Computed values

At the GW (G₀W₀@r2SCAN) level, tetragonal ordered Sn0.25Ge0.75S2 in P-4 shows a calculated Eg of 3.76 eV.
At the DFT (LDA) level, tetragonal LaSbO4 in I4_1/a shows an E_f of -2.69 eV per atom.
At the DFT (PBEsol) level, monoclinic KNa2SbSeS3 in Cm (remark: doubtful) shows a CBM effective mass of 0.87 m_0.
At the r2SCAN50+SOC level, BaAg2Br8 in I422 (remark: doubtful: it relaxed to a cell whose proportions differ from the given one's by over 8%) shows an atomic volume of 33.9 Å³/atom.